Computed values

formula & symmetry & system & functional & lower vibrational energy ħω of B perpendicular to the migration path (host atoms fixed) [meV] & higher B vibrational frequency ħω normal to the jump path in a rigid host lattice [meV] \\
\hline
Mo$_3$Si & Pm-3n & B interstitial migration, at the top of the highest barrier on the 3D diffusion pathway, 1 Si and 4 Mo neighboring B & r2SCAN meta-GGA & 59 & 99 \\